First-principles data

Si in C2/m was studied in r2SCAN, where its calculated band gap equals 0.39 eV. In the lab, Si (cubic, Fd-3m) shows a band gap of 1.11 eV.
Within SevenNet-l3i5+D3(BJ) (machine-learned potential), a neutral vacancy on the N sublattice (VN) (site 3 of 5) in In₃GaAlN₅ in R3m (30-atom cell, from the pure elements) is found to have a formation energy of 4.45 eV.
A (112̄0)-oriented surface of Ga₃Al₂P₄As in R3m (7.9 Å film) was studied in SevenNet-l3i5 (machine-learned potential), where its surface energy equals 0.75 J/m2.
Sn₃Si in P3m1 was studied in PBE, where its density of states within about 0.2 eV of the Fermi level equals 0.084 states/eV per atom.
Within PBEsol, a (101)-oriented surface of Na₄SSe in P4/mmm (7.7 Å film) is found to have a calculated band gap of 2.21 eV.
MgHg2S3 in P3m1 was studied in HSE06@PBE, where its calculated smallest direct gap equals 1.151 eV.
Within PBEsol, NaLiSi4N6 in Cm is found to have a hole mass (harmonic mean over directions) of 2.320 m_e and an energy of mixing from NaSi2N3 and LiSi2N3 in the Cmc21 structure of 12.30 meV/atom.
Within PBE, Ti₃Ni₃BSi₂ in P6̄2m (remark: doubtful: it includes the strain energy of another functional's geometry) is found to have an energy of mixing from Ti6BSi2 and Ni6BSi2 in the P-62m structure of 148.4 meV/atom.
A (010)-oriented surface of TiVCo₂Si₂ in P2₁/m (7.2 Å film) was studied in LDA, where its work function equals 4.81 eV.
Within HSEsol, a (100)-oriented surface of rutile (TiO₂) (6.9 Å film) is found to have a calculated band gap of 3.71 eV. In the lab, bulk TiO2 (rutile, P42/mnm) shows a band gap of 3.0 eV (bulk).
Within PBE, the (110) surface of CrTiCN in P4/mmm (4.2 Å film) (remark: doubtful) is found to have a work function of 3.34 eV.
Within PBE, InGaAlP3 in Cm is found to have a lattice constant a of 13.24 Å, a lattice constant b of 3.989 Å, a lattice constant c of 5.655 Å, a density of 3.744 g/cm³, a mean distance to the nearest neighbour of 2.408 Å and a β of the conventional cell of 115.3 °.